Computed values

Calculations on bond cleavage in CoH(PF3)4* yielding Co(PF3)4* and H* on the Co/Si-terminated (100) facet of CoSi decorated with Si adatoms at 14.1 nm⁻² (supercell area of 1.56 nm²) with r2SCAN+rVV10//rev-vdW-DF2 (remark: the same calculation in rev-vdW-DF2 missed its lab check on clean surfaces' barriers; the surface itself rearranges; the slab's lower magnetic state isn't used; the clean surface's value is doubtful) yield a transition-state energy relative to that on the clean surface, both referenced to the gas phase of 0.17 eV.
With optB88-vdW//rev-vdW-DF2, we obtain for the reaction Ir(cod)(Cp)* → Ir(cyclo[CCH2CH2CHCHCH2CH2CH])(Cp)* + H* on Ir(111) precovered with 5.6 NH per nm² (1.61 nm² cell, cod: 1,5-cyclooctadiene) (remark: the same calculation in rev-vdW-DF2 missed its lab check on clean surfaces' barriers; the layer has a lower arrangement that the search missed; the layer rearranges into a higher form than its reference, and a lower one may exist; the search may have missed a lower arrangement of the layer; it binds differently on the clean surface) a transition-state energy relative to that on the clean surface, both referenced to the gas phase of 0.85 eV.
Calculations on the reaction Ti(N(CH3)2)2Cl2* + H* → Ti(N(CH3)2)2Cl* + HCl* on Si-terminated C54-TiSi2(111) precovered with 13.9 H per nm² (supercell area of 1.36 nm²) with RPBE//rev-vdW-DF2 (remark: the barrier may be too high, as the path starts above the reactants' lowest state; the surface itself rearranges; the layer rearranges into a higher form than its reference, and a lower one may exist; may include a further rebuilding of the surface; it binds differently on the clean surface) yield a transition-state energy relative to that on the clean surface, both referenced to the gas phase of 1.10 eV.
Calculations on the reaction Ru(CH3C(CH)CHC(CH2)CH3)* → Ru* + CH3C(CH)CHC(CH2)CH3* on Ru(10-15) precovered with 13.3 O per nm² (supercell area of 1.35 nm²) with r2SCAN+rVV10//rev-vdW-DF2 (remark: the same calculation in rev-vdW-DF2 missed its lab check on clean surfaces' barriers; the layer rearranges into a higher form than its reference, and a lower one may exist; the search may have missed a lower arrangement of the layer; the clean surface was searched harder than the layer; it binds differently on the clean surface) yield a transition-state energy relative to that on the clean surface, both referenced to the gas phase of 6.82 eV.
With RPBE//rev-vdW-DF2, we obtain for (CH3)2NNH2* → CH3N(CH2)NH2* + H* on Mo(110) precovered with 1.7 C6H6/nm² (supercell area of 1.75 nm²) (remark: the clean surface's cell may differ in width) a transition-state energy relative to that on the clean surface, both referenced to the gas phase of 0.51 eV.
Calculations on the reaction Si2H6* → SiH3SiH2* + H* on Si-terminated NbSi2(10-12) precovered with 16.3 F per nm² (1.53 nm² cell) with rev-vdW-DF2 (remark: this method missed its lab check on clean surfaces' barriers; the layer has a lower arrangement that the search missed; the surface itself rearranges; the layer rearranges into a higher form than its reference, and a lower one may exist; may include a further rebuilding of the surface; it binds differently on the clean surface) yield a transition-state energy relative to that on the clean surface, both referenced to the gas phase of 2.23 eV.
Calculations on the reaction Ni(tmeda)Cl2* → NiCl2* + tmeda* on Ni/Si-terminated NiSi(111) precovered with 5.2 CH3 per nm² (1.54 nm² cell, tmeda: tetramethylethylenediamine) with rev-vdW-DF2 (remark: this method missed its lab check on clean surfaces' barriers; the clean surface's value is doubtful; DFT didn't follow the whole path; it binds differently on the clean surface) yield a transition-state energy relative to that on the clean surface, both referenced to the gas phase of 2.19 eV.
Calculations on the reaction ScCp2Cl* → ScCpCl* + (Cp)* on Al/Sc-terminated Al3Sc(111) precovered with 5.4 C2H5 per nm² (supercell area of 2.03 nm²) with optB88-vdW//rev-vdW-DF2 (remark: the same calculation in rev-vdW-DF2 missed its lab check on clean surfaces' barriers; the layer rearranges into a higher form than its reference, and a lower one may exist; it binds differently on the clean surface; DFT didn't follow the whole path; the clean surface's value is doubtful) yield a transition-state energy relative to that on the clean surface, both referenced to the gas phase of 3.12 eV.
Calculations on the reaction Rh(C2H4)2(acac)* → Rh(C2H4)2* + acac* on Rh(111) precovered with 15.9 Zn per nm² (1.57 nm² cell, acac: acetylacetonate) with RPBE//rev-vdW-DF2 (remark: DFT didn't follow the whole path; it binds differently on the clean surface) yield a transition-state energy relative to that on the clean surface, both referenced to the gas phase of 1.43 eV.
With rev-vdW-DF2, we obtain for the reaction Mo((CH3)3CN)2(N(CH3)2)2* + H* → Mo((CH3)3CN)2(N(CH3)2)* + HN(CH3)2* on Si-terminated tetragonal MoSi2(112) precovered with 4.8 H per nm² (supercell area of 1.65 nm²) (remark: this method missed its lab check on clean surfaces' barriers; the surface itself rearranges; the clean surface's cell may differ in width) a transition-state energy relative to that on the clean surface, both referenced to the gas phase of -0.08 eV.
With optB88-vdW//rev-vdW-DF2, we obtain for the AlCl3* → AlCl2* + Cl* step on Al/Ni-terminated NiAl(110) carrying 2.4 preadsorbed acetylacetonate (acac) ligands per nm² (1.64 nm² cell, acac: acetylacetonate) (remark: the same calculation in rev-vdW-DF2 missed its lab check on clean surfaces' barriers; the saddle has no imaginary mode on a rigid slab; the clean surface's cell may differ in width) a transition-state energy relative to that on the clean surface, both referenced to the gas phase of -0.31 eV.
With rev-vdW-DF2, we obtain for the surface reaction AlCl3(ads) → AlCl2(ads) + Cl(ads) on CoAl(110) (Al/Co termination, Al precoverage 14.3 nm⁻²) (supercell area of 0.91 nm²) (remark: this method missed its lab check on clean surfaces' barriers; the clean surface's value is doubtful) a transition-state energy relative to that on the clean surface, both referenced to the gas phase of -0.59 eV.
Calculations on the reaction H2* + F* → HF* + H* on Ru/Si-terminated CsCl-type RuSi(110) precovered with 15.4 F per nm² (supercell area of 0.97 nm²) with r2SCAN+rVV10//rev-vdW-DF2 (remark: the same calculation in rev-vdW-DF2 missed its lab check on clean surfaces' barriers; the layer has a lower arrangement that the search missed; the surface itself rearranges; the layer rearranges into a lower form than its reference; the search may have missed a lower arrangement of the layer; may include a further rebuilding of the surface; the layer is metastable) yield a transition-state energy relative to that on the clean surface, both referenced to the gas phase of 0.95 eV.
With rev-vdW-DF2, we obtain for the reaction SiH3Cl* → SiH3* + Cl* on Si-terminated CoSi2(111) precovered with 1.3 iPr-amd per nm² (1.49 nm² cell, iPr-amd: N,N'-diisopropylacetamidinate) (remark: this method missed its lab check on clean surfaces' barriers; the clean surface's cell may differ in width; it binds differently on the clean surface) a transition-state energy relative to that on the clean surface, both referenced to the gas phase of 0.00 eV.
Calculations on the reaction Ru(acac)2(CO)2* → Ru(CH3C(O)CC(CH3)O)(acac)(CO)2* + H* on Al-terminated RuAl(100) precovered with 1.9 acac per nm² (1.61 nm² cell, acac: acetylacetonate) with RPBE//rev-vdW-DF2 yield a transition-state energy relative to that on the clean surface, both referenced to the gas phase of 1.10 eV.
Calculations on HF* dissociation to F* + H* on F-precovered (17.2 nm⁻²) Al-terminated Al3Ta(110) (supercell area of 1.4 nm²) with rev-vdW-DF2 (remark: this method missed its lab check on clean surfaces' barriers; the layer has a lower arrangement that the search missed; the surface itself rearranges; counts from the reactant's rearranged layer; the top may be too high, as its layer is in a higher form than the reactant's; may include a further rebuilding of the surface; the layer is metastable; it binds differently on the clean surface) yield a transition-state energy relative to that on the clean surface, both referenced to the gas phase of 0.86 eV.